{"formula": "GaP(110) surface without adsorbates", "case": "recoil ejection of Ga from the surface, single trajectory, Ga bonded to 3 P atoms of the slab and 0.60 Å lower than the highest atom, given 7.103 eV of kinetic energy along the outward normal, 1.25 nm² supercell, T = 0 K", "xc": "r2SCAN molecular dynamics", "gallium height increase Δh at 13.39 fs [Å]": 0.58, "gallium height increase Δh at 24.66 fs [Å]": 1.02, "gallium height increase Δh at 40.1 fs [Å]": 1.56, "gallium height increase Δh at 54.31 fs [Å]": 2.00, "gallium height increase Δh at 72.34 fs [Å]": 2.54, "gallium height increase Δh at 91.89 fs [Å]": 3.08}